Computed values

[r2SCAN+rVV10] ZnF2(110), ligand transfer F* + Al(CH3)3 → CH3* + AlF(CH3)2, which hands CH3 to a top Zn atom (originally bonded to 5 F), 1.65 nm² cell: equilibrium length of the newly formed C-Zn bond in the optimized product structure = 1.95 Å
[r2SCAN+rVV10] F-terminated wurtzite ZnO(10-10) with 11.9 F/nm², ligand transfer F* + Ga(CH3)3 → CH3* + GaF(CH3)2, which hands CH3 to a top Zn atom (originally bonded to 4 F and 1 O), 1.34 nm² cell (remark: the surface is metastable, as it has a lower form): equilibrium length of the newly formed C-Zn bond in the optimized product structure = 1.95 Å